DFT results

Calculations on Ta4MnS8 (P63/mmc) (-1.2% biaxial strain in the (0001) plane) with CHGNet 0.3.0 (machine-learned potential) yield a strain energy per atom of 2.560 meV atom⁻¹ and a mean in-plane stress σ$_∥$ (positive = tensile) of -1.818 GPa.
Calculations on PbGe (F$\bar{4}$3m, no. 216) with r²SCAN yield a volume per atom of 32.2 A^3/atom.